First-principles data

compound, space group, system, method, remark, result, measured
GaCoMn₄, C2/m, -, GGA-PBEsol, doubtful, mean atomic volume 11.2 Å^3/atom, -
chalcopyrite silver thioaluminate, I4̄2d, (100)-plane biaxial strain: -2%, r2SCAN meta-GGA, -, elastic strain energy 3.718 meV/atom; mean in-plane stress σ∥ (positive = tensile) -1.388 GPa, -
Mo2B, P-31m, -, r2SCAN meta-GGA, -, mass per unit volume 8.566 g/cm^3; average nearest-neighbor distance 2.154 Å; a-axis length 5.340 Å; c-axis lattice parameter 4.773 Å; avg. NN distance at the B site (6 neighbors) 2.156 Å, Mo2B (I4/mcm): density = 9.3 g/cm³
C4H9Cl2F3O3PSeSb, P21/c, -, vdW-DF-cx, -, directionally averaged hole effective mass (harmonic mean) 3.243 mₑ, -
Cu2CdGeTe4, C2, -, HSE06 hybrid DFT, -, calculated bandgap energy 0.47 eV, -
Al₂GeS, I4̄2d, -, GGA-PBEsol, -, lowest zone-centre optic mode frequency (negative when imaginary) 86.25 cm^-1; threshold energy for strong absorption (10 per micrometer) 1.976 eV; R(589 nm) 40.66 %; index of refraction n for 589 nm light 4.420; extinction coefficient at 589 nm 0.648; index of refraction n for 193 nm light 1.479, -
Al₆AgNi₃Pt₂, Amm2, -, PET-OMat-S (machine-learned potential), -, formation enthalpy -0.63 eV atom⁻¹, -
SnZnBr₆, R3̄, -, PET-MAD-S 1.6 (machine-learned potential), -, Voigt–Reuss–Hill shear modulus 14.44 GPa; VRH-averaged elastic modulus E 37.21 GPa; single-crystal elastic constant C11 44.27 GPa; single-crystal elastic constant C12 15.23 GPa; single-crystal elastic constant C13 21.26 GPa; single-crystal elastic constant C33 67.17 GPa, -